Calculations on a hole-induced peroxide defect (self-trapped holes, net charge +2) in amorphous InGaZnO4 generated by melt quenching at 270 K/ps with HSE06 hybrid DFT (remark: a learned potential made the glass; not checked against measurements, and a related check on crystals missed) yield a SD of ε(+2/0) over sites at the valence band top of 0.09 eV and a standard deviation over sites at the valence band maximum of the transition level ε(+2/0) relative to the VBM of 0.15 eV.

Calculations on thermal ALD of Ir on Ir(111) from Ir(EtCp)(cod), then O3, then H2 (doses: 10 Pa for 2 s then 100 Pa for 10 s then 100 Pa for 10 s, with 5 s purges, cod: 1,5-cyclooctadiene) with a mean-field microkinetic model on rev-vdW-DF2 (worse than guessing on published processes) (remark: this model missed its lab check; the model has no sink for the precursor's carbon, so any that stays limits growth; no growth of Ir, with solid C favoured; that may be false, as this functional puts deposition too far uphill) yield a net GPC (Ir, 200 °C) of 0.00 atoms/nm².

With RPBE ΔSCF on r²SCAN+rVV10 geometries, we obtain for a Xe atom (bonded to Ni of the surface) of reacted XeF2 (split into Xe (on Ni) and 2 × F (on Si)) on bare NiSi(010), in the setting Pnma, whose b is the shortest axis (coverage 0.89 per nm²) (remark: not checked against measurements; the thin slab distorts; the surface is metastable, as it has a lower form; other products may be lower) a ΔBE(Xe 3d5/2) vs. Xe bonded to 2 F in gas-phase XeF2, after adding the work function Φ of the adsorbate-free surface of -4.70 eV.

With r²SCAN+rVV10, we obtain for layered hexagonal (held flat) GaN with Lu on 16.7% of the cation sites (clamped to the wurtzite phase's (0001) plane at +3% biaxial strain, one quasi-random Ga40Lu8N48 cell) (remark: not checked against measurements) a lattice constant a of 3.363 angstrom and a cell parameter c of 4.769 angstrom.

With transition-state theory on optB88-vdW//r²SCAN+rVV10, we obtain for the reaction [C6H6N]* + HfI4 → I* + [C6H6N]HfI3 at a full inhibitor layer of aniline (bound by aniline + OH* → C6H6N* + H2O; 4.2 per nm²) on a-HfO2 (6.7 OH/nm²) (1.19 nm² periodic slab, gas held at 10 Pa) (remark: not checked against measurements; from a constrained structure, not a true saddle; one patch of a glass that a learned potential made; with estimated vibrations) a log10 of the net rate per site in s⁻¹ at 150 °C, ignoring competing reactions of -11.6, a log10 of the net rate per site in s⁻¹ at 250 °C, ignoring competing reactions of -9.8 and a log10 of the net rate per site in s⁻¹ at 350 °C, ignoring competing reactions of -8.5.

With PBEsol + non-self-consistent spin-orbit coupling on rescaled r²SCAN geometries, we obtain for an isolated [111] wire in vacuum, 1.19 nm in diameter, of wolfram (space group Im-3m) (19-atom repeat unit) an electronic density of states at the Fermi energy, N(EF) of 0.788 states/(eV atom).

Calculations on an additional H atom in a-TiSi (in one cell, at the highest saddle of the easiest endless path, with nearby atoms Si 1.71, Ti 1.73, Ti 1.74 Å away, without zero-point energy) with RPBE on rescaled r²SCAN geometries (remark: not checked against measurements; for H in metallic glasses such barriers are mostly above the measured ones; a learned potential made the glass) yield an activation energy Qp for permeation from gaseous H2 on a per-atom basis of 0.74 eV and a diffusion activation energy ED of 1.06 eV.

Calculations on Ag substituting for one Si atom at a depth of 1.9 Å in Si-terminated TaSi2(10-12) with BEEF-vdW on rescaled rev-vdW-DF2 geometries (remark: the same calculation in rev-vdW-DF2 missed its lab check on pure metals) yield a formation energy of substitutional Ag on the Si site (referenced to the elemental solids) of 2.69 eV and an impurity segregation energy, E(this site) − E(same site type 4.2 Å deep) of 0.14 eV.

Calculations on the etch step HBr(g) → Br (on 1 Zr) + H (on 1 O) (HBr splitting its H-Br bond, starting over Zr and O) on bare monoclinic ZrO2(-111) (1.33 nm² cell) with r²SCAN+rVV10 (remark: not checked against measurements) yield an energy of the product relative to the separated reactants of -2.15 eV.

Calculations on Zr-doped SnO2 (P42/mnm, 3.12% of Sn sites substituted, 8.6×10²⁰ cm⁻³) (periodic charge-neutral doping, pristine r2SCAN lattice constants, SOC not included) with TASK on r²SCAN geometries (remark: not checked against measurements) yield a zone-folding-corrected conduction-band group velocity relative to the undoped band's, at the Fermi level that one electron per dopant would give of 0.98, an unfolded CB spectral weight at EF assuming 1 e⁻ per dopant of 96 %, a proportion of conduction-band wavefunction weight on Zr sites at EF assuming one electron per dopant of 0.3 % and a CB weight on replaced host atom (undoped, at EF for n = N_dopant) of 1.7 %.

With ωB97X-D3(BJ), we obtain for the gas-phase insertion Al(CH3)3 + SiH2 → Al(SiH2CH3)(CH3)2 a r(Al–C) of the reacting bond in the first reactant of 1.96 angstrom, a MBO of the reacting Al–C bond in reactant 1 of 1.05 and a Hirshfeld atomic charge on aluminum in reactant 1 of 0.59 e.

With PBEsol (partly with r²SCAN force constants) + T-matrix and Boltzmann transport, we obtain for the point defect C_{i} in wurtzite aluminium nitride (space group P63mc) (q = +2, defect density 1×10²⁰ cm⁻³, without phonon-carrier scattering) (remark: the same calculation in r2SCAN missed its lab check on dopants that give free carriers; the defect's scattering is probably a little low; from a small supercell, whose images affect the defect strongly) a ⟨τph-def⁻¹⟩ at 2 THz (IFC perturbation only) of 1.6 ns⁻¹, a ⟨τph-def⁻¹⟩ at 3 THz (IFC perturbation only) of 10 ns⁻¹, a ⟨τph-def⁻¹⟩ at 4 THz (IFC perturbation only) of 100 ns⁻¹, a ⟨τph-def⁻¹⟩ at 6 THz (IFC perturbation only) of 180 ns⁻¹, a ⟨τph-def⁻¹⟩ at 8 THz (IFC perturbation only) of 160 ns⁻¹ and a ⟨τph-def⁻¹⟩ at 12 THz (IFC perturbation only) of 120 ns⁻¹.

With r²SCAN-D4//ωB97X-D3(BJ), we obtain for the gas-phase proton-transfer reaction NbI5 + HCOOH → Nb(HCOO)I4 + HI (remark: the same calculation in ωB97M-V missed its lab check on activation energies) an enthalpy barrier at 298 K with respect to the free reactants on the singlet potential energy surface of -3.7 kJ/mol.

Calculations on the reaction C2H5O* + H* → EtOH at a full inhibitor layer of ethanol (bound by EtOH + OH* → C2H5O* + H2O; 5.4 per nm²) on a-Al2O3 (7.2 OH/nm²) (slab cell with a surface area of 1.11 nm²) with transition-state theory on r²SCAN+rVV10 (remark: this method missed its lab check on layers' densities and losses; one patch of a glass that a learned potential made; the loss may only thin the layer; the slab has a lower form) yield a log10 of the net rate per site in s⁻¹ at 150 °C, ignoring competing reactions of 7.3, a log10 of the net rate per site in s⁻¹ at 250 °C, ignoring competing reactions of 9.1, a log10 of the net rate per site in s⁻¹ at 350 °C, ignoring competing reactions of 10.3 and a log10 of the net rate per site in s⁻¹ at 450 °C, ignoring competing reactions of 11.0.

Calculations on the gas-phase dissociation SiH2F(NsBu2) → SiH2F + NsBu2 with r²SCAN-D4//ωB97X-D3(BJ) (remark: not checked against measurements) yield an energy required to break the bond at T = 0 K of 3.79 eV.

Calculations on an isolated neutral N–Rb atom pair (collision: head-on, energy: CM frame, electronic state: lowest found) with scalar-relativistic PBE0 (remark: not checked against measurements) yield a minimum internuclear distance at a collision energy of 1 eV of 1.826 angstrom, a minimum internuclear distance at a collision energy of 3 eV of 1.559 angstrom, a minimum internuclear distance at a collision energy of 10 eV of 1.286 angstrom, a minimum internuclear distance at a collision energy of 30 eV of 1.068 angstrom, a minimum internuclear distance at a collision energy of 100 eV of 0.838 angstrom and a minimum internuclear distance at a collision energy of 300 eV of 0.620 angstrom.

Calculations on the gas-phase dissociative electron attachment e⁻ + Rh(MeCp)(C2H4)2 → Rh(C2H4)2 + MeCp⁻ with r²SCAN-D4//ωB97X-D3(BJ) (remark: not checked against measurements) yield a thermochemical onset at 0 K of 1.90 eV.

With LAK on r²SCAN geometries, we obtain for an O atom (bonded to 4 In; 3.42 Å from the defect) at an O vacancy holding one H (charge -1; as H on metal; the missing O was bonded to 3 In; nearest metals In at 2.1 Å, In at 2.2 Å, In at 2.4 Å, Ga at 2.9 Å and In at 3.5 Å) in amorphous In-Ga-Zn oxide (In:Ga:Zn = 10:1:1) (remark: such values missed their lab check; a learned potential made the glass; it may ionize in a larger cell; metals trap two of the electrons, and in HSE06 such forms are almost never as stable as charge +1; includes a lasting rearrangement of the glass) a ¹⁷O quadrupolar coupling constant C_Q of 1.97 MHz.

Calculations on Al on Si's site in Si2N2O (space group Cmc21) (charge 0, spin 1/2, about C1 symmetry, nucleus: N with 3 Si at 1.71 to 1.73 Å, 2.77 Å from the atom with the most spin) with HSE06 hybrid DFT yield a nitrogen-14 hyperfine interaction tensor eigenvalue closest to zero of -1.00 MHz, a ¹⁴N A-tensor eigenvalue of intermediate magnitude of -1.19 MHz, an A(¹⁴N) principal value (largest in magnitude) of 5.53 MHz and a core contribution to A_iso(¹⁴N) of -2.11 MHz.

Calculations on atomic boron adsorbed on molybdenum (110) with oxygen preadsorbed at 8.0 atoms/nm² (lateral cell area: 1.12 nm²) with rev-vdW-DF2 (remark: this method missed its lab check on clean surfaces) yield a formation energy relative to BH3(g) and H2(g) of -0.71 eV and a shift in adsorption energy vs. the clean surface (positive if weaker) of 0.26 eV.

Calculations on polar o-Hf0.5Zr0.5O2 with 6.25% of the cations replaced by B and 1.56% of the O sites left vacant as compensation (zero pressure, one Hf15Zr15B2O63 SQS) with DFT-LDA yield a mean static k value at fixed strain of 22.7, a clamped static relative permittivity along a (long axis) of 19.0, an ε22(0), electronic plus ionic, at fixed strain of 23.7 and a low-frequency dielectric constant along [001], the polar axis, at constant strain of 25.3.

With scalar-relativistic LDA, we obtain for an isolated neutral In–Hf atom pair (lowest-energy state found, with respect to the isolated atoms) (remark: not checked against measurements; lacks spin-orbit coupling, which matters here) a V(r = 1.1 Å) of 166.1 eV, a V(r = 1.2 Å) of 108.5 eV, a V(r = 1.3 Å) of 71.60 eV, a V(r = 1.4 Å) of 47.60 eV, a V(r = 1.5 Å) of 31.66 eV and a V(r = 1.6 Å) of 20.75 eV.

Calculations on gaseous AsF3⁺ (doublet, cation of: arsenic trifluoride) with ωB97X-D3(BJ) yield a central atom–ligand distance d(As–F) of 1.657 angstrom and an angle between two As–F bonds of 107 deg.

With r²SCAN + SOC + Boltzmann transport with a constant mean free path, we obtain for LiPtIn2 (space group Fm-3m) (r2SCAN-relaxed structure) (remark: the same calculation in r2SCAN missed its lab check) an apparent carrier density 1/(e·abs(⟨RH⟩)) at 295 K of 2.32 ×10²² cm⁻³ and a Hall mobility at 295 K divided by the mean free path in nm of 2.13 cm²/Vs.